Within r2SCAN+rVV10, a short-circuited Rh(001)/PbTiO3(001)/Rh(001) capacitor with a tetragonal P4mm film (16 cation planes thick, ending in TiO2 below and PbO above, fcc Rh strained to fit the film, abrupt single-domain model, polarized toward the top interface, planes counted from the interface that the polarization points away from) (remark: not checked against measurements) is found to have an out-of-plane polar offset Δz(cation–anion) at cation plane 13 of 0.34 Å, an out-of-plane polar offset Δz(cation–anion) at cation plane 14 of 0.48 Å, an out-of-plane polar offset Δz(cation–anion) at cation plane 15 of 0.35 Å and an out-of-plane polar offset Δz(cation–anion) at cation plane 16 of 0.49 Å. Within r2SCAN+rVV10, a shorted metal/ferroelectric/metal capacitor with a tetragonal BaTiO3 (001) film (space group P4mm) between a SrO-ended SrRuO3(001) bottom contact and an Au(001) top contact (17 cation planes with TiO2 terminal layers, cubic perovskite SrRuO3 plus fcc Au taking the film's in-plane lattice constant, abrupt single-domain, P down, numbering from the interface with negative polarization bound charge) (remark: not checked against measurements) is found to have an out-of-plane polar offset Δz(cation–anion) at cation plane 13 of 0.14 Å, an out-of-plane polar offset Δz(cation–anion) at cation plane 14 of 0.12 Å, an out-of-plane polar offset Δz(cation–anion) at cation plane 15 of 0.14 Å, an out-of-plane polar offset Δz(cation–anion) at cation plane 16 of 0.13 Å and an out-of-plane polar offset Δz(cation–anion) at cation plane 17 of 0.10 Å.